Simulation summary

- gadolinium lutetium copper selenide GdLuCu2Se4 [P2_1/m]: r2SCAN+rVV10 calculated density 7.06 g/cm^3, energy relative to competing phases 29 meV/atom, E_coh per atom 4.86 eV per atom
- sodium lanthanum oxide Na5La3O7 [I-4m2]: r2SCAN+rVV10 energy relative to competing phases 9 meV/atom
- V-Au-Al compound VAuAl [P6_3/mmc], spin-unpolarized: DFT-r2SCAN calculated density 10.07 g/cm^3, E_coh per atom 4.11 eV per atom, D(EF) 1.17 per eV per atom
- Ba2ZnTeO6 [R-3m]: DFT-HSE06 enthalpy of formation -2.03 eV per atom
- indium aluminum phosphide InAlP2 [I-42d]: r2SCANh net magnetic moment μ 0.00 μB/atom
- beryllium chloride BeCl2 [I-42d]: r2SCAN+U net magnetic moment μ 0.00 μB/atom
- lithium rhodium fluoride Li2RhF7 [C2/c]: DFT-r2SCAN volume 13.1 A^3/atom
- Nd2Zn4Sb2As3 [R-3m]: DFT-r2SCAN volume 24.7 A^3/atom